## Gd3YO in Pm-3m, at 0.5 GPa
r²SCAN results
magnetization M: 4.93 μ_B/atom

## La3YPSbBi2 in Pm
HSE06 results
calculated energy band gap: 0.00 eV

## SnTiSe2Te2 in P2/m
r²SCAN+rVV10 results
remark: without LO-TO splitting
top zone-centre optical mode: 259 1/cm

## TlHBr in Immm
PBEsol results
lowest optical phonon frequency at Γ (imaginary shown as negative): 18.69 1/cm
relative permittivity εr (electronic contribution, averaged over directions): 4.055
zero-frequency electronic refractive index (directional average): 2.014